DFT results

Formula & Space group & System & Functional & Remark & Result & experiment \\
\hline
gaseous PtF3 & - & name: platinum trifluoride & PBE0-D3(BJ)//ωB97X-D3(BJ) & not checked against measurements; a ground state's spin is unsure & adiabatic ionization energy 11.51 eV & - \\
reduced-density amorphous InGaZnO₄ (ρ = 4.75 g cm⁻³) & - & O atom (bonded to 1 In, 1 Ga and 1 Zn; to 2 In, 1 Ga and 1 Zn without the defect; 2.79 Å from the defect) at an O vacancy holding one H (charge -1; as H on metal; the missing O was bonded to 3 In; nearest metals In at 1.6 Å, In at 1.9 Å, In at 2.1 Å, Zn at 3.0 Å and Zn at 3.3 Å) & r²SCAN & such values missed their lab check; a learned potential made the glass; it may ionize in a larger cell; metals trap two of the electrons, and in HSE06 such forms are almost never as stable as charge +1 & quadrupole coupling C_Q of ¹⁷O 4.39 MHz; field-gradient asymmetry η 0.86 & - \\
the sublimation 1/2 Al2(C8H15N2)2(Me)4(s) → AlC10H21N2(g) (C8H15N2 has SMILES CC(C)(C)N=C1CCC[N-]1) & - & molecular crystal, space group P21/c, 4 formula units per primitive cell & r2SCAN+rVV10//rev-vdW-DF2 & the same calculation in rev-vdW-DF2 missed its lab check on differences between like compounds & static sublimation energy (no vibrations) 124.7 kJ/mol; sublimation enthalpy at 298 K (estimated as the static energy minus 2RT) 119.8 kJ/mol & - \\
diamond cubic silicon & - & vanadium at an interstitial site, charge 0, spin 5/2, about Td symmetry, nucleus: Si with 4 Si at 2.35 to 2.36 Å, 5.95 Å from the atom with the most spin, mean of 12 alike & DD-PBE0 on HSE06 geometries & the ground state is unsure; the isotropic part lacks core polarization & isotropic ²⁹Si hyperfine coupling a -4.02 MHz; axial ²⁹Si hyperfine coupling b (A∥ = a + 2b) -0.15 MHz & - \\
anatase TiO2 with 2 Y for Ti and 2 Cl for O in 8 formula units & - & lowest arrangement found, stress-free, space group P-1, the ideal anatase cell's axes a ≤ b, single domain at 0 K and fixed strain & LDA & the same calculation in r2SCAN+rVV10 missed its lab check; functionals give different forms of the anatase cell & mean static permittivity 29.2; static permittivity along a 28.1; static permittivity along b 41.3; static permittivity along c 18.2 & - \\
CH3C(C)C(CH2)(CH3)O adsorbed on Ru(0001) & - & - & rev-vdW-DF2 & this method missed its lab check & formation energy (against CH4(g), H2O(g) and H2(g)) 4.32 eV & - \\
wurtzite GaN co-doped with Ca (33.3% of cation sites) and Nb (16.7% of cation sites) & - & zero external stress, random alloy modelled by one Ga₂₄Ca₁₆Nb₈N₄₈ SQS, no domain walls & r2SCAN+rVV10 & this method missed its lab check; functionals disagree widely & piezoelectric constant d33,f of a clamped film (along c) 12.82 pm/V & - \\
gas-phase dissociation BMe2(O2CH)⁻ → BMe(O2CH)⁻ + CH3 & - & - & ωB97M-V//ωB97X-D3(BJ) & not checked against measurements; the ion is at best metastable & dissociation energy at 0 K 2.56 eV & - \\
SnO2 (P42/mnm) with H on 1.04% of the O sites (5.7×10²⁰ cm⁻³) & - & periodic array of neutral dopants, at the undoped r2SCAN lattice, no spin-orbit coupling & TASK on r2SCAN geometries & not checked against measurements & Fermi level above the conduction band edge (undoped host with as many electrons in jellium) 0.829 eV & - \\
gas-phase dissociative ionization e⁻ + Zr(NMe2)2(OH) → Zr(NMe2)(OH) + NMe2⁺ + 2 e⁻ & - & - & PBE0-D3(BJ)//ωB97X-D3(BJ) & not checked against measurements; a ground state's spin is unsure; the ion is taken intact, though it has a lower isomer & thermochemical threshold energy at 0 K 12.60 eV & - \\
clean W(110) & - & C atom (in CH3Ga; bonded to 3 H and Ga) of reacted GaMe3 (split into CH3Ga (on W) and 2 × CH3 (on W)), surface concentration Γ = 0.88 nm⁻² & PBEsol ΔSCF on r2SCAN+rVV10 geometries & not checked against measurements; other products may be lower & core-level C 1s binding-energy shift (relative to C bonded to 3 H and Ga in gaseous GaMe3, after adding the adsorbate-free surface's work function) -1.04 eV & - \\
clean Ag(111) & - & ordered monolayer of the thiol C8H18S (R-SH → RS* + ½ H2, R = octyl), 2-molecule cell, 3.97 molecules/nm² & optB88-vdW on rev-vdW-DF2 geometries & not checked against measurements; noisy by about 0.05 eV & work function of the uncoated surface 4.81 eV & - \\
gas-phase reaction HfCl4 + SiF(OH)(OSiH3)2 → Hf(OSiF(OSiH3)2)Cl3 + HCl & - & second reactant: a molecular model of a silanol beside a fluoride; surface modeled: silica & transition-state theory with Eckart tunneling on r2SCAN-D4//ωB97X-D3(BJ) & not checked against measurements; another of the model's groups binds in the highest saddle, which may lie too low; overstated, as the saddle lies below the reactants & log10 of the rate constant in cm³ molecule⁻¹ s⁻¹ (100 °C, high-pressure limit) -15.3; log10 of the rate constant in cm³ molecule⁻¹ s⁻¹ (200 °C, high-pressure limit) -15.6; log10 of the rate constant in cm³ molecule⁻¹ s⁻¹ (300 °C, high-pressure limit) -15.7; log10 of the rate constant in cm³ molecule⁻¹ s⁻¹ (400 °C, high-pressure limit) -15.8 & - \\
Al₃Ir & P6₃/mmc & randomly placed Ir atoms on Al sites, 8% of Al sites, equivalent to 6.2 per 100 total lattice sites & r2SCAN on PBEsol geometries & the perfect host distorts too; many defects may have changed form on relaxing & density of states at the Fermi level 0.23 states/(eV atom) & - \\
complex formed between MoOCl₄ and SiH(OSiH₃)₃ in the gas phase before they react to yield MoH(O)Cl₃ and SiCl(OSiH₃)₃ & - & singlet; second reactant: a molecular model of a hydride; surface modeled: silica & PBE0-D3(BJ)//ωB97X-D3(BJ) & not checked against measurements & enthalpy at 298 K relative to the separated reactants -41.5 kJ/mol & - \\
Nb (niobium) & Im3̄m & - & HSE & not checked against measurements & product ρλ of resistivity and mean free path (constant mean free path) 4.04 ×10⁻¹⁶ Ω m² & - \\
gas-phase dissociation HfCp(OMe)⁻ → Hf(OMe) + Cp⁻ & - & - & ωB97M-V//ωB97X-D3(BJ) & not checked against measurements & dissociation energy at 0 K 2.73 eV & - \\
dissociation of aqueous [Ge(C₂H₃O₂)(OH)₃(H₂O)] into H⁺ and [Ge(C₂H₃O₂)(OH)₄]⁻ & - & ligand, in any protonation state: acetate & ωB97M-V/C-PCM//B3LYP-D4 with no outer waters and a literature proton hydration energy & the same calculation in ωB97M-V/SMD missed its lab check & pKa at 25 °C -0.1 & - \\
gaseous InH3(py)⁻ & - & doublet, anion of: trihydrido(pyridine)indium & ωB97X-D3(BJ) & - & zero-point energy 2.844 eV & - \\
amorphous hydrogenated silicon carbide (a-SiC:H) containing 42 at.% hydrogen (Si₄₀C₄₄H₆₀ model) & - & reaction Si-C + HF → Si-F + H-C of one molecule with one Si-C bond, for cleavage of one typical Si–C bond of length 1.92 Å, Si center bound to 4 C, departing C bound to 2 H and 2 Si, angles at C of 103°, 109° and 120° to the bond & PBE0-D3(BJ) on r2SCAN+rVV10 geometries & not checked against measurements; the glass is a bond-switching model & energy of the molecule beside the bond before it reacts (relative to the free gas and the empty glass) 0.48 eV & - \\
Mo (molybdenum) & Im3̄m & [111] tensile test at a constant confining pressure of 8 GPa, other stresses relaxed, stress and strain measured from the hydrostatically compressed state & r²SCAN & - & distance between the Mo-Mo neighbours that the load stretches most (at 0% tensile strain) 2.704 Å; distance between the Mo-Mo neighbours that the load stretches most (at 1% tensile strain) 2.731 Å; distance between the Mo-Mo neighbours that the load stretches most (at 2.5% tensile strain) 2.771 Å; distance between the Mo-Mo neighbours that the load stretches most (at 5% tensile strain) 2.839 Å; distance between the Mo-Mo neighbours that the load stretches most (at 7.5% tensile strain) 2.907 Å; distance between the Mo-Mo neighbours that the load stretches most (at 10% tensile strain) 2.974 Å & - \\
wurtzite GaN & P63mc & Cd on Ga's site, in its lowest form at each charge & r²SCAN & not checked against measurements & transition level above valence band (0/-1) 0.30 eV; pressure coefficient of the transition level's height above the valence band (0/-1) 2 meV/GPa; pressure coefficient of the transition level's depth below the conduction band (0/-1) 34 meV/GPa & GaN (P63mc): defect level above the valence band = 550 meV (for Cd, acceptor on Ga site, low concentration) \\
substitutional Mo on the Ta site in amorphous Ta₂N & - & site average & r²SCAN & not checked against measurements; a learned potential made the glass & substitution energy (against bulk Mo and bulk Ta) 0.72 eV & - \\
reaction Rh(EtCp)(chd)* + O* → Rh(chd)* + cyclo[C(CH2CH3)(O)CHCHCHCH]* on Rh(211) & - & chd: 1,3-cyclohexadiene & rev-vdW-DF2 & this method missed its lab check; a much lower path may exist; only an estimate, as no saddle converged & activation barrier from the separately adsorbed reactants 2.59 eV & - \\
pristine anatase TiO₂(101) & - & reaction Ti(HCOO)2* + HCOOH(g) → Ti(HCOO)3* + H* (on O) at a top Ti atom (originally bonded to 5 O), 1.55 nm^2 surface supercell & r2SCAN+rVV10 & not checked against measurements; a state may be metastable & reaction energy of the ligand's uptake -0.88 eV & - \\
pair of neutral H and Lu atoms in vacuum & - & lowest-energy electronic solution found, vs. two non-interacting atoms & scalar-relativistic Hartree-Fock & not checked against measurements & interaction energy (1.3 Å apart) 1.225 eV; interaction energy (1.4 Å apart) -0.209 eV; interaction energy (1.5 Å apart) -1.204 eV & - \\
hydrogen loss from adsorbed SiH₂ (SiH₂* → SiH* + H*) on the Ni/Si-terminated NiSi(010) slab with bulk axes b < a < c & - & - & RPBE//rev-vdW-DF2 & the saddle has no imaginary mode on a rigid slab & activation barrier from the adsorbed reactant 0.16 eV & - \\
amorphous Al2O3 with 7.2 OH per nm² & - & reaction [C3H7O]* + MoO2Cl2 → Cl* + [C3H7O]MoO2Cl at a full inhibitor layer of isopropanol (bound by iPrOH + OH* → C3H7O* + H2O; 3.6 per nm²), 1.11 nm² cell, gas at 10 Pa & transition-state theory on ωB97M-V//r2SCAN+rVV10 & not checked against measurements; from a constrained structure, not a true saddle; one patch of a glass that a learned potential made; the constraint may raise the top; the slab has a lower form; the true top may be higher; with estimated vibrations & log10 of the rate constant of the reaction from the adsorbed state in s⁻¹ (400 °C) 9.2 & - \\
cubic zinc selenide & - & sodium at an interstitial site (Naᵢ) & DD-RSH-CAM & a lower state may be missing; this method missed its lab check & highest stable charge 1 e; lowest stable charge 0.00 e & - \\
a-InGaZnO (In:Ga:Zn = 1:2:1) & - & O atom (neighbours Ga at 1.89 Å (which has 4 O), Zn at 2.06 Å (4 O), In at 2.13 Å (6 O), Zn at 2.28 Å (5 O); 2.31 Å from the defect) at interstitial H (charge 0; as H on metal; nearest metals Zn at 1.7 Å, Ga at 2.3 Å, Ga at 2.6 Å, Ga at 2.9 Å and Ga at 3.0 Å) & LAK on r2SCAN geometries & a learned potential made the glass; this form is never the stable one in HSE06 & isotropic ¹⁷O hyperfine coupling -61.1 MHz; principal ¹⁷O hyperfine value (smallest in size) -42.7 MHz; principal ¹⁷O hyperfine value (middle in size) -43.2 MHz; principal ¹⁷O hyperfine value (largest in size) -97.3 MHz & - \\
CaCdSn & P6̄2m & at the r2SCAN equilibrium geometry & PBEsol + Boltzmann transport with a constant mean free path & not checked against measurements & transverse orbital magnetoresistance Δρ/ρ (averaged over three axes, with field times mean free path at 100 T nm) 2.3 %; transverse orbital magnetoresistance Δρ/ρ (averaged over three axes, with field times mean free path at 1000 T nm) 98 %; longitudinal orbital magnetoresistance Δρ/ρ (averaged over three axes, with field times mean free path at 100 T nm) 0.74 %; longitudinal orbital magnetoresistance Δρ/ρ (averaged over three axes, with field times mean free path at 1000 T nm) 15 % & - \\
a-InGaZnO (In:Ga:Zn = 2:3:1) & - & In atom (neighbours O at 2.06, 2.08, 2.18, 2.20 and 2.37 Å; nearest metal Zn at 3.25 Å; 4.43 Å from the defect) at an O vacancy (charge +1; the missing O was bonded to 2 In and 2 Ga; nearest metals Ga at 1.8 Å, Ga at 2.1 Å, In at 2.2 Å, In at 2.5 Å and Zn at 3.3 Å) & LAK on r2SCAN geometries & not checked against measurements; a learned potential made the glass; the isotropic part lacks core polarization; this form is never the stable one in HSE06 & isotropic ¹¹⁵In hyperfine coupling 104 MHz; principal ¹¹⁵In hyperfine value (smallest in size) 99.0 MHz; principal ¹¹⁵In hyperfine value (middle in size) 100 MHz; principal ¹¹⁵In hyperfine value (largest in size) 112 MHz & - \\